formula	symmetry	case	theory	remark	result
o-hafnium oxide	No. 29	strontium–yttrium complex (Sr(Hf)–Y(Hf)), charge 0, spin 1/2, about C1 symmetry, nucleus: O with 3 Hf at 2.06 to 2.22 Å and 1 O at 2.33 Å, 2.33 Å from the atom with the most spin	PBEsol on HSE06 geometries	a lower, rearranged state exists; the electron may be partly the host's own	¹⁷O isotropic hyperfine coupling constant -27.0 MHz; ¹⁷O dipolar hyperfine coupling T (A∥ = a_iso + 2T) -41.1 MHz; nuclear quadrupole coupling constant of ¹⁷O -3.58 MHz; net unpaired spin inside the atomic Voronoi polyhedron 0.263 electrons
monoclinic zirconia	No. 14	strontium dopant on a zirconium site, charge -1, spin 1/2, about C1 symmetry, nucleus: O with 2 Zr at 2.04 to 2.11 Å, 1 O at 2.09 Å and 1 Sr at 2.38 Å, with the most spin	HSE06 hybrid DFT	this charge is never the stable one	¹⁷O isotropic hyperfine coupling constant -54.3 MHz; ¹⁷O dipolar hyperfine coupling T (A∥ = a_iso + 2T) -90.4 MHz; nuclear quadrupole coupling constant of ¹⁷O -9.18 MHz; EFG asymmetry (V_xx − V_yy)/V_zz 0.26; net unpaired spin inside the atomic Voronoi polyhedron 0.559 electrons; net s-electron spin within the atom's projector augmented-wave sphere 0.010 electrons